According to GGA-PBE, the (11-20) surface of alpha-GeTe in R3m (6.2 Å film) has a CBM depth below vacuum of 4.21 eV. Experiment gives GeTe (R3m) an electron affinity of 4.2 eV (2e+20 carriers per cm³, from Al-Al2O3-GeTe junction, tunnelling).
At the HSE06@PBE level, a free-standing 2D crystal of monoclinic Bi₂Sb₂STe₅ in Pm (N = 3 layers) (remark: doubtful) shows a CBM depth below vacuum of 4.72 eV.
According to GGA-PBE, the (11-20) surface of Si2CGe in R3m (3.5 Å film) has a CBM depth below vacuum of 4.17 eV.
At the PBE+D3 level, a free-standing 2D crystal of InSbS₂Te (remark: doubtful) shows a CBM depth below vacuum of 5.14 eV.
According to GGA-PBEsol, rhombohedral Al₂CS(11-20) surface in R3m (6.8 Å thick) has a CBM depth below vacuum of 4.09 eV.
At the PBE+D3 level, trigonal InGa₂SbAs₂(11-20) surface in P3m1 (4.3 Å thick) shows a CBM depth below vacuum of 3.77 eV.
At the r²SCAN level, alpha-quartz silicon dioxide(0001) surface (5.5 Å thick) shows a CBM depth below vacuum of 4.37 eV. In experiments on SiO2 (amorphous), the electron affinity is 0.9 eV (300 K, approximate).
At the LAK level, orthorhombic ordered GaSe₀.₅S₀.₅(100) surface in Pmn2₁ (9.3 Å thick) shows a CBM depth below vacuum of 3.93 eV.
According to PBE+D3, a free-standing 2D crystal of 4H-tin(IV) sulfide (N = 4 layers) (remark: doubtful) has a CBM depth below vacuum of 5.39 eV. In experiments on SnS2 (P-3m1), the electron affinity is 4.24 eV.
At the GGA-PBE level, trigonal MnCdPI(11-20) surface in P3m1 (3.9 Å thick) shows a CBM depth below vacuum of 4.07 eV.
At the r²SCAN level, a Zn-for-In substitution (ZnIn) in a sheet of ordered In₀.₅Ga₀.₅Se (site fraction 1/8) (remark: doubtful) shows a CBM depth below vacuum of 5.29 eV.
At the GGA-PBE level, trigonal B₂NP(11-20) surface in P3m1 (8.6 Å thick) shows a CBM depth below vacuum of 3.90 eV.
According to PBE+D3, CsGaS₂-mC16(001) surface (11.0 Å thick) has a CBM depth below vacuum of 2.48 eV.
At the r²SCAN level, trigonal InScO₃(11-20) surface in P3m1 (11.8 Å thick) shows a CBM depth below vacuum of 2.73 eV.
At the WC level, a (110) film of LiSi2N3 (about 9 Å thick (on the ordered crystal's own axes), with Na for the outermost Li) shows a CBM depth below vacuum of 1.17 eV.
At the GGA-PBE level, the (11-20) surface of wurtzite GaAs in P63mc (10.2 Å film) shows a CBM depth below vacuum of 3.99 eV. As measured, GaAs (F-43m) has an electron affinity of 4.07 eV (300 K).
At the r²SCAN level, a free-standing 2D crystal of monoclinic ordered GaTe₀.₅Se₀.₅ in Cm (1 layer thick) (remark: doubtful) shows a CBM depth below vacuum of 3.72 eV.
According to HSE06@PBE, α-lithia(111) surface (7.9 Å thick) has a CBM depth below vacuum of 0.91 eV.
According to RPBE, the (010) surface plane of baddeleyite (zirconium oxide) (5.2 Å thick) has a CBM depth below vacuum of 1.04 eV. Experimentally, ZrO2 (phase not stated) has an electron affinity of 2.4 eV.
At the GGA-PBEsol level, a sheet of BN in P-6m2 (1 layer) shows a CBM depth below vacuum of 1.28 eV. Measurements on BN (cubic, F-43m) find an electron affinity of -0.3 eV.
At the LDA level, the (11-20) surface of GeSnSTe in R3m (6.3 Å film) shows a CBM depth below vacuum of 4.45 eV.
At the revPBE level, monoclinic Si₂GeN₄(010) surface in P2₁/m (5.9 Å thick) shows a CBM depth below vacuum of 4.13 eV.
At the optB88-vdW level, a free-standing 2D crystal of hexagonal BAs (boron monoarsenide) in P6₃/mmc (1 layer thick) shows a CBM depth below vacuum of 4.14 eV.
According to LAK, the (110) surface of zinc-blende TiC in F-43m (11.6 Å film) has a CBM depth below vacuum of 3.29 eV.
According to GGA-PBE, the (100) surface plane of orthorhombic Na₂TeO₃ (disodium tellurite) in Pma2 (5.3 Å thick) has a CBM depth below vacuum of 1.34 eV.
According to revPBE, yttrium monoaluminate perovskite(100) surface (10.7 Å thick) has a CBM depth below vacuum of 2.49 eV.
At the GGA-PBE level, tetragonal ordered Cs₀.₅Na₀.₅Au(110) surface in P4/mmm (5.6 Å thick) shows a CBM depth below vacuum of 2.78 eV.
According to r²SCAN, tetragonal Li₃Cl₂I(110) surface in I4/mmm (13.7 Å thick) (remark: doubtful) has a CBM depth below vacuum of 1.00 eV.
According to HSE, monoclinic ordered Ga₀.₄Al₀.₆As(11-20) surface in Cm (6.0 Å thick) has a CBM depth below vacuum of 4.74 eV.
According to GGA-PBE, monoclinic Cs₂AgCuO₂(010) surface in C2/m (8.9 Å thick) has a CBM depth below vacuum of 1.77 eV.
At the SCAN level, a film with its surfaces parallel to the (110) planes of GaSb (gallium(III) antimonide) (ca. 11 Å thick, outermost antimony exchanged for bismuth) shows a CBM depth below vacuum of 4.00 eV.
At the GGA-PBEsol level, trigonal ordered Mg₀.₅Zn₀.₅Se(11-20) surface in P3m1 (6.1 Å thick) shows a CBM depth below vacuum of 3.48 eV.